First-principles data

Ca on the Si site in 3C-carborundum (q = +1, S = 3/2, without phonon–carrier scattering, n_def = 1×10²⁰ cm⁻³) was studied in r²SCAN + T-matrix and Boltzmann transport (remark: this method missed its lab check on dopants that give free carriers; leaves out scattering by the defect's spin or reorientation), where its average phonon-defect scattering rate at 2 THz due to the mass difference only equals 0.012 ns⁻¹, its average phonon-defect scattering rate at 3 THz due to the mass difference only equals 0.071 ns⁻¹, its average phonon-defect scattering rate at 4 THz due to the mass difference only equals 0.27 ns⁻¹, its average phonon-defect scattering rate at 6 THz due to the mass difference only equals 2.3 ns⁻¹, its average phonon-defect scattering rate at 8 THz due to the mass difference only equals 17 ns⁻¹ and its average phonon-defect scattering rate at 12 THz due to the mass difference only equals 20 ns⁻¹.

Within PBEsol (partly with r²SCAN force constants) + T-matrix and Boltzmann transport, Ti on the Ga site in beta-gallia (octahedrally coordinated Ga site, q = +1, defect density 1e20 cm⁻³, without phonon-carrier scattering) (remark: the same calculation in r2SCAN missed its lab check on dopants that give free carriers; the change in the bonds probably reaches beyond the atoms calculated; the longest shear waves are probably too slow) is found to have an average phonon-defect scattering rate at 1 THz due to the mass difference only of 0.0089 ns⁻¹.

Ga on the Zn site in wurtzite zinc(II) oxide (No. 186) (net charge +1 per defect, number density 1 x 10^20/cm^3, scattering by free charge carriers excluded) was studied in HSE06 (partly with r²SCAN force constants) + T-matrix and Boltzmann transport (remark: the same calculation in r2SCAN missed its lab check on dopants that give free carriers), where its average phonon-defect scattering rate at 1.5 THz due to the mass difference only equals 0.0040 ns⁻¹, its average phonon-defect scattering rate at 2 THz due to the mass difference only equals 0.015 ns⁻¹, its average phonon-defect scattering rate at 3 THz due to the mass difference only equals 0.22 ns⁻¹ and its average phonon-defect scattering rate at 4 THz due to the mass difference only equals 0.35 ns⁻¹.